{"compound": "orthorhombic B2BaSe6", "space_group": "Cmce", "method": "PBE", "calculated band gap E_g [eV]": 1.75}
{"compound": "tetragonal CsFeO4Tl4", "space_group": "I-4", "method": "PBE", "volume per atom [Å^3/atom]": 29.6}
{"compound": "tetragonal NiSc2Si2", "space_group": "P4/mbm", "method": "PBE", "D_calc [g/cc]": 4.23, "energy above the convex hull of competing phases [meV/atom]": 68, "E_coh per atom [eV per atom]": 5.23, "density of states at the Fermi level [per eV per atom]": 0.49}
{"compound": "tetragonal Cl4H4NV", "space_group": "I41/a", "method": "r2SCAN+U+rVV10", "remark": "the magnetic order is undecided", "magnetic moment [μB per atom]": 0.20}
{"compound": "B2 RuTa", "method": "PBEsol", "magnetic moment [μB per atom]": 0.00}
{"compound": "monoclinic LuO6SbSr2", "space_group": "P21/c", "method": "DD-r2SCANH with spin-orbit coupling", "calculated band gap E_g [eV]": 6.87}
{"compound": "hexagonal BeKP", "space_group": "P63/mmc", "method": "r2SCAN", "G [GPa]": 38, "modulus of elasticity in tension [GPa]": 91}
{"compound": "tetragonal Cs3IrO2", "space_group": "P42/mnm", "method": "r2SCAN", "D_calc [g/cc]": 5.88, "energy above the convex hull of competing phases [meV/atom]": 27, "E_coh per atom [eV per atom]": 3.51}
{"compound": "cubic In2Mg3O12Si3", "space_group": "Ia-3d", "method": "HSE06", "magnetic moment [μB per atom]": 0.00}
{"compound": "chalcopyrite InLiTe2", "method": "r2SCAN", "D_calc [g/cc]": 4.69, "energy above the convex hull of competing phases [meV/atom]": -55, "E_coh per atom [eV per atom]": 2.91, "observed": "density = 4.87 g/cm³ (tetragonal)"}
{"compound": "tetragonal BeCuN", "space_group": "I4/mmm", "method": "HSE06", "ΔE_f [eV per atom]": -0.35}
{"compound": "Cs2SbCl6", "space_group": "I41/amd", "method": "HSEsol", "magnetic moment [μB per atom]": 0.00}